Calculated properties

DFT-r2SCAN gives K<sub>6</sub>Au<sub>3</sub>Bi (Fm-3m) a formation energy from the elements of -0.09 eV per atom.